At the r2SCAN level, a N-for-O substitution (N_O) in HfO2 [#29] (O site type: 4 × Hf at mean 2.18 Å, spin polarization 0 μB at q = +5 and 1 μB at q = +4, metastable minimum used for q = +5) (remark: it has rearranged away from the named sites; one charge is never the lowest (negative U); an unsure charge correction; one charge would lose its carrier to a band; a lower structure may be missing; such values missed their lab check) shows an effective phonon energy ħΩ in charge state +5, along the +5/+4 configuration coordinate of 24 meV, an E(q = +4, Req of q = +5) − E(q = +4, Req of q = +4) of 1.14 eV, a Huang–Rhys factor in charge state +4, starting from the geometry of charge state +5 of 33, an effective phonon energy ħΩ in charge state +4, along the +5/+4 configuration coordinate of 29 meV and a full width at half maximum of the emission band at 0 K for electron capture at charge +5 of 0.54 eV.
According to r2SCAN, an Y–vacancy defect pair (Y_Al–V_O) in sapphire (Al2O3) (total magnetic moment 1 μB for q = +3 and 0 μB for q = +2) (remark: one charge would lose its carrier to a band; such values missed their lab check) has an effective phonon energy ħΩ in charge state +3, along the +3/+2 configuration coordinate of 49 meV, an E(q = +2, Req of q = +3) − E(q = +2, Req of q = +2) of 1.29 eV, a Huang–Rhys factor in charge state +2, starting from the geometry of charge state +3 of 18, an effective phonon energy ħΩ in charge state +2, along the +3/+2 configuration coordinate of 63 meV and a full width at half maximum of the emission band at 0 K for electron capture at charge +3 of 0.78 eV.